Calculated properties

| Compound | Space group | Functional | Result |
|---|---|---|---|
| ZnWMoO4 | Ima2 | r2SCAN+U | E_form -1.75 eV atom⁻¹ |
| Ba2BiRuO6 | R-3 | DFT (r2SCAN) | net spin moment 0.00 μ_B/atom |